Calculated properties

When Sn2MgGeO4 (I4mm) is calculated with LDA (VWN) (remark: doubtful: it includes the strain energy of another functional's geometry), the enthalpy of mixing ΔH_mix from the I4mm end members MgSn3O4 and MgGe3O4 is 9.031 meV/atom.